formula  space group  case  method  remark  result
Pd<sub>2</sub>Sn(10-10) surface  P-62m, No. 189  6.4 Å film  r2SCAN  -  density of states within about 0.2 eV of the Fermi level 0.267 states/eV per atom
NiAu  P4/nmm  (101) surface, 10.4 Å film  PBEsol  -  density of states within about 0.2 eV of the Fermi level 1.301 states/eV per atom; spin polarisation near the Fermi level -67.74 %; largest spin moment on one atom 0.679 μB
Sc5CoAg4  P4/mmm  -  r2SCAN  -  density of states within about 0.2 eV of the Fermi level 0.704 states/eV per atom; spin polarisation near the Fermi level 5.21 %; largest spin moment on one atom 1.453 μB
BaPdZn<sub>2</sub>(001) surface  Cmcm, No. 63  3.8 Å film  r2SCAN  -  density of states within about 0.2 eV of the Fermi level 0.208 states/eV per atom
Mo2Pd3  -  (001) film, about 10 Å thick ({100} on the underlying cubic axes), with Pt for the outermost Pd  r2SCAN  -  density of states within about 0.2 eV of the Fermi level 0.912 states/eV per atom
Pd<sub>2</sub>Ni<sub>6</sub>N  -  film with its surfaces parallel to the (111) planes, about 8 Å thick (on the ordered crystal's own axes)  PBEsol  -  density of states within about 0.2 eV of the Fermi level 1.431 states/eV per atom
Pb<sub>6</sub>S<sub>5</sub>(110) surface  C2/m, No. 12  17.6 Å film  r2SCAN  -  density of states within about 0.2 eV of the Fermi level 0.257 states/eV per atom
SrAgAl<sub>2</sub>Si(100) surface  Imm2, No. 44  6.3 Å film  r²SCAN+SOC  doubtful  density of states within about 0.2 eV of the Fermi level 0.549 states/eV per atom
V6Mo  C2/m  -  PBEsol  -  density of states within about 0.2 eV of the Fermi level 1.469 states/eV per atom; shear modulus (Hill average) 45.21 GPa; Young's modulus (Hill average) 126.5 GPa; Poisson's ratio (Hill average) 0.399; longitudinal speed of sound in a polycrystal 6.112 km/s; transverse speed of sound in a polycrystal 2.509 km/s
PdGa3  -  (100) film, about 8 Å thick, with Si for the outermost Ga  r2SCAN  doubtful  density of states within about 0.2 eV of the Fermi level 0.288 states/eV per atom
CoPt<sub>5</sub>(10-10) surface  P-62m, No. 189  12.3 Å film  PBEsol  -  density of states within about 0.2 eV of the Fermi level 1.573 states/eV per atom; spin polarisation near the Fermi level -23.91 %; largest spin moment on one atom 2.119 μB
Ca<sub>6</sub>AuAg(100) surface  I4/mmm, No. 139  13.0 Å film  r2SCAN  -  density of states within about 0.2 eV of the Fermi level 0.882 states/eV per atom